Calculated properties

crystal	space group	system	functional	result
CsNa2SbSe4	I-42m	+1.6% uniaxial strain along [100], other dimensions held	DFT-r2SCAN	hole mass (harmonic mean over directions) 1.700 m_e; energy relative to the unstrained cell 0.887 meV/atom; uniaxial stress, positive in tension 0.587 GPa
Ti$_{3}$SnO$_{8}$	P2, monoclinic	[100] axis strained uniaxially by -0.75%	PET-OMat-S (machine-learned potential)	volume 11.0 Å³ per atom